Compound & Symmetry & Case & Functional & Remark & Result \\
\hline
α-GaN & - & nearest-neighbor Mg$_{Ga}$–P$_{N}$ pair, charge 0, spin 1/2, about C3v symmetry, nucleus: Ga with 3 N at 1.92 to 1.95 Å and 1 P at 2.23 Å, 2.23 Å from the atom with the most spin, mean of 3 alike & DD-PBE0 on HSE06 geometries & - & site spin magnetisation (Voronoi-cell integration) 0.010 electrons \\
4H-SiC & - & nearest-neighbor C$_{Si}$–Sc$_{Si}$ pair, 4H polytype, charge 0, spin 1/2, on the hexagonal site of Si and the quasi-cubic site of Si, about Cs symmetry, nucleus: C with 4 Si at 1.88 Å, 2.9 Å from the atom with the most spin, mean of 2 alike & r²SCAN on HSE06 geometries & - & site spin magnetisation (Voronoi-cell integration) 0.048 electrons \\
ZrSiO4 & I41/amd & P on Si's site next to interstitial H, charge -1, spin 1/2, about C1 symmetry, nucleus: P with 1 H at 1.38 Å and 4 O at 1.58 to 1.71 Å, part of the defect, 3.83 Å from the atom with the most spin & PBEsol on HSE06 geometries & this charge is never the stable one & site spin magnetisation (Voronoi-cell integration) 0.010 electrons \\
zircon-type HfSiO$_{4}$ & - & nearest-neighbor B$_{Si}$–Si$_{Hf}$ pair, charge -2, spin 1/2, about Cs symmetry, nucleus: Hf with 8 O at 2.10 to 2.32 Å, 3.34 Å from the atom with the most spin, mean of 2 alike & PBEsol on HSE06 geometries & - & site spin magnetisation (Voronoi-cell integration) 0.004 electrons \\
hexagonal La$_{2}$O$_{3}$ & P-3m1, #164 & nearest-neighbor Zr$_{La}$–V$_{O}$ pair, charge -2, spin 3/2, on the O site with 4 La at a mean 2.39 Å, about C3v symmetry, nucleus: La with 7 O at 2.39 to 2.79 Å, 3.87 Å from the atom with the most spin, mean of 3 alike & PBEsol on HSE06 geometries & - & site spin magnetisation (Voronoi-cell integration) 0.037 electrons \\
zinc-blende SiGe & F-43m & Tc on Si's site, an ordered alloy, charge 0, spin 1/2, about D2d symmetry, nucleus: Si with 4 Ge at 2.40 Å, 7.84 Å from the atom with the most spin, mean of 4 alike & PBEsol on HSE06 geometries & another electronic state than HSE06's; not a gapped ground state in this method & site spin magnetisation (Voronoi-cell integration) 0.004 electrons \\
diamond cubic Si & Fd-3m, #227 & nearest-neighbor Te$_{Si}$–V$_{Si}$ pair, charge 0, spin 1, about C3v symmetry, nucleus: Si with 3 Si at 2.35 to 2.37 Å, with the most spin, mean of 3 alike & DD-PBE0 on HSE06 geometries & the ground state is unsure & site spin magnetisation (Voronoi-cell integration) 0.342 electrons \\
monoclinic ZrO2 & P21/c & C on O's site next to C on O's site, charge +1, spin 1/2, on the O site with 3 Zr at a mean 2.09 Å and the O site with 3 Zr at a mean 2.09 Å, about C1 symmetry, nucleus: Zr with 5 O at 2.09 to 2.20 Å and 2 C at 2.24 to 2.33 Å, 2.33 Å from the atom with the most spin & HSE06 & - & site spin magnetisation (Voronoi-cell integration) 0.195 electrons; l = 0 projected spin population in the atom's PAW sphere 0.014 electrons; p-orbital spin population in the atom's PAW sphere 0.008 electrons; d-orbital spin population in the atom's PAW sphere 0.129 electrons; f-projected spin magnetization within the atom's PAW sphere 0.002 electrons \\
ferroelectric orthorhombic HfO$_{2}$ & - & nearest-neighbor F$_{O}$–F$_{O}$ pair, charge +1, spin 1/2, on the O site with 3 Hf at a mean 2.10 Å and the O site with 3 Hf at a mean 2.10 Å, about C1 symmetry, nucleus: Hf with 5 O at 2.05 to 2.31 Å and 2 F at 2.17 to 2.31 Å, with the most spin & DD-PBE0 on HSE06 geometries & this charge is never the stable one; the electron may be partly the host's own & site spin magnetisation (Voronoi-cell integration) 0.270 electrons \\
sinoite (Si$_{2}$N$_{2}$O) & - & nearest-neighbor Al$_{Si}$–F$_{O}$ pair, charge -1, spin 1/2, about C1 symmetry, nucleus: F with 1 Al at 1.84 Å and 1 Si at 1.93 Å, part of the defect, 1.93 Å from the atom with the most spin & r²SCAN on HSE06 geometries & this charge is never the stable one & site spin magnetisation (Voronoi-cell integration) 0.154 electrons \\
cubic diamond (C) & - & point defect Ag$_{C}$, charge -1, spin 1, about C3v symmetry, nucleus: Ag with 12 C at 1.89 to 2.57 Å, part of the defect and with the most spin & DD-PBE0 on HSE06 geometries & - & site spin magnetisation (Voronoi-cell integration) 0.404 electrons \\
ordered Hf$_{0.5}$Zr$_{0.5}$O$_{2}$ & Pc, #7 & point defect Y$_{Zr}$, polar orthorhombic phase, Hf and Zr in alternate (001) planes, charge 0, spin 1/2, about C1 symmetry, nucleus: Hf with 7 O at 2.03 to 2.28 Å, 4.53 Å from the atom with the most spin & PBEsol on HSE06 geometries & a lower, rearranged state exists & site spin magnetisation (Voronoi-cell integration) 0.000 electrons \\